{"formula": "HoErGeBr₂", "sg": "No. 156", "xc": "r2SCAN+rVV10", "electron effective mass in the ab plane [m_e]": 0.22, "electron effective mass along [001] [m_e]": 1.1}
{"formula": "C₇H₂Ag₂O₆", "sg": "No. 15", "xc": "r2SCAN+rVV10", "effective electron mass at 6° to the a direction [m_e]": 4.4, "electron effective mass at 6° from the normal to the ab plane [m_e]": 12, "m_e*[010] [m_e]": 28}
{"formula": "Sr₃BiMnO₆", "sg": "No. 14", "xc": "r2SCAN+U", "electron effective mass at 4° from the normal to the ab plane [m_e]": 0.39, "effective electron mass at 4° to the a direction [m_e]": 0.40}
{"formula": "RbMgCrF6", "sg": "Imma", "xc": "r2SCAN+U", "m_e*[010] [m_e]": 0.89}
{"formula": "BaCaCdBi2", "sg": "Cmc21", "xc": "r2SCAN+rVV10", "m_e*[100] [m_e]": 0.12, "electron effective mass along [001] [m_e]": 0.30, "m_e*[010] [m_e]": 0.45}
{"formula": "C₂₆H₃₆MnN₂O₁₄", "sg": "No. 2", "xc": "r2SCAN+rVV10", "m_e*[100] [m_e]": 6.7}
{"formula": "C₁₀H₁₇N₃O₄", "sg": "No. 4", "xc": "r2SCAN+rVV10", "m_e*[010] [m_e]": 6.1, "electron m* at 16° relative to the c axis [m_e]": 12, "electron effective mass at 16° from the normal to the bc plane [m_e]": 15}
{"formula": "Rb₂W₂O₇", "sg": "No. 55", "xc": "r2SCAN meta-GGA", "electron effective mass along [001] [m_e]": 0.55, "m_e*[100] [m_e]": 4.5, "m_e*[010] [m_e]": 25}
{"formula": "Na₂Ag₂US₄", "sg": "No. 12", "xc": "r2SCAN meta-GGA", "effective electron mass at 4° to the a direction [m_e]": 2.6, "m_e*[010] [m_e]": 3.5, "electron effective mass at 4° from the normal to the ab plane [m_e]": 12}
{"formula": "Rb₄KReO₆", "sg": "No. 12", "xc": "r2SCAN meta-GGA", "m_e* (2° from [101]) [m_e]": 1.2, "m_e*[010] [m_e]": 1.5, "conduction-band effective mass along the [101̄] axis [m_e]": 2.5}
{"formula": "BiCuO₂", "sg": "No. 71", "xc": "r2SCAN meta-GGA", "electron effective mass along [001] [m_e]": 0.32, "m_e*[010] [m_e]": 0.41, "m_e*[100] [m_e]": 0.50}
{"formula": "Fr₃Na₂F₅", "sg": "No. 139", "xc": "r2SCAN meta-GGA", "electron effective mass in the ab plane [m_e]": 0.38, "electron effective mass along [001] [m_e]": 0.41}
{"formula": "Na₄CeY₃S₈", "sg": "No. 166", "xc": "r2SCAN meta-GGA", "electron effective mass in the ab plane [m_e]": 0.66, "electron effective mass along [001] [m_e]": 0.85}
{"formula": "C₃₂H₃₄N₂O₂S₂", "sg": "No. 2", "xc": "r2SCAN+rVV10", "m_e*[100] [m_e]": 1.0}
{"formula": "NaAuO₂", "sg": "No. 63", "xc": "r2SCAN meta-GGA", "electron effective mass along [001] [m_e]": 0.47, "m_e*[010] [m_e]": 0.82, "m_e*[100] [m_e]": 3.2}
{"formula": "C₂₄H₁₉NO₅S", "sg": "No. 1", "xc": "r2SCAN+rVV10", "m_e*[100] [m_e]": 1.8}